Calculated properties

gaseous MoBr2(CO)2, name: dibromodicarbonylmolybdenum / r²SCAN-D4//ωB97X-D3(BJ) (remark: the singlet is spin-contaminated, so the true gap is probably about twice this) / relative electronic energy of the singlet (triplet = 0): 0.19 eV
zinc-blende SiGe, complex formed by a substitutional phosphorus impurity at the germanium site and an interstitial oxygen atom, an ordered alloy, charge -1 / DFT (r2SCAN) (remark: such values missed their lab check; one k-point can split like atoms by about 0.3 eV) / initial-state Ge 2p BE shift vs. the perfect crystal (avg. of 4 atoms, 3.3 Å from defect center): -0.52 eV / initial-state Ge 2p BE shift vs. the perfect crystal (avg. of 2 atoms, 3.8 Å from defect center): -0.46 eV / ΔEB(Ge 2p) w.r.t. perfect bulk (initial-state approx., 1 atom, 4.5 Å from defect center): -0.28 eV / ΔEB(Ge 2p) w.r.t. perfect bulk (initial-state approx., 1 atom, 4.7 Å from defect center): -0.15 eV
alpha-quartz SiO2, complex formed by a substitutional boron impurity at the silicon site and a vacant oxygen site, charge 0, spin 1/2, about C1 symmetry, nucleus: O with 2 Si at 1.61 to 1.62 Å, 1.62 Å from the atom with the most spin, the lower in isotropic coupling's size of 2 such / hybrid DFT (HSE06) / ¹⁷O principal hyperfine coupling constant (smallest in magnitude): -83.7 MHz / ¹⁷O HFC principal value Aii (second largest in magnitude): -84.7 MHz / largest-magnitude principal value of the ¹⁷O hyperfine tensor: -106 MHz / core correction A1c to the ¹⁷O Fermi-contact hyperfine coupling: 3.84 MHz
Hf0.5Zr0.5O2 (polar orthorhombic, No. 29) doped with V on 6.25% of cation sites and N on 3.12% of anion sites, stress-free, one quasi-random Hf15Zr15V2O62N2 cell, single domain, axis 1 the long one and 3 along the polarization as counted from fluorite / DFT (LDA) (remark: not checked against measurements) / elastic modulus C44: 78 GPa / elastic modulus C55: 60 GPa / elastic modulus C66: 121 GPa
3C-SiC (F-43m) with P on 0.926% of the Si sites (4.5×10²⁰ cm⁻³), periodic array of neutral dopants, at the undoped r2SCAN lattice, no spin-orbit coupling / TASK on r²SCAN geometries (remark: not checked against measurements) / VBM shift upon doping, with host-core alignment: -0.014 eV / VBM spectral weight: 99 % / P-projected weight of the valence-band edge: 0.2 % / shift of the conduction band minimum on doping, referenced to the host atomic cores: -0.034 eV / spectral weight retained by the conduction band edge: 99 % / atom-projected weight of P at the conduction band edge EC: 1.6 %
one He atom on free-standing pristine monolayer 1H-MoS2 / transition-state theory on r²SCAN+rVV10 (remark: not checked against measurements; rough, by a factor of ten or more; no tunnelling) / log10(rate/s⁻¹) for single-pore barrier crossing from the gas (p = 1 bar, T = 25 °C): -84.4 / common logarithm of the kinetic prefactor in s⁻¹ for transmission through one opening from gas at 1 bar and 25 °C: 5.7 / log10(rate/s⁻¹) for single-pore barrier crossing from the gas (p = 1 bar, T = 400 °C): -33.7 / common logarithm of the kinetic prefactor in s⁻¹ for transmission through one opening from gas at 1 bar and 400 °C: 6.2
amorphous gallium zinc oxide with an atomic Ga:Zn ratio of 5:1, Zn atom (bonded to 4 O and 1 H; to 4 O without the defect; 2.15 Å from the defect) at an O vacancy holding one H (charge -1; as H on metal; the missing O was bonded to 2 Ga and 2 Zn; nearest metals Ga at 1.4 Å, Ga at 1.7 Å, Ga at 2.1 Å, Ga at 3.0 Å and Ga at 3.6 Å) / DFT (r2SCAN) (remark: not checked against measurements; a learned potential made the glass; metals trap two of the electrons, and in HSE06 such forms are almost never as stable as charge +1; without the cell's charged background, about 0.2 eV higher per unit of positive charge; with the core hole its sign may differ) / initial-state ΔBE(Zn 1s) vs. the Zn mean in the defect-free film: -0.61 eV / change in the atom's initial-state Zn 1s binding energy on introducing the defect: -0.31 eV
ferroelectric orthorhombic HfO2, interstitial titanium atom / DFT (r2SCAN) / net atomic charge of Ti from Bader analysis, defect charge state +4: 2.25 e / net atomic charge of Ti from Bader analysis, defect charge state +3: 1.95 e / net atomic charge of Ti from Bader analysis, defect charge state +2: 1.62 e / net atomic charge of Ti from Bader analysis, defect charge state +1: 1.38 e / net atomic charge of Ti from Bader analysis, defect charge state 0: 1.13 e / net atomic charge of Ti from Bader analysis, defect charge state -2: 0.92 e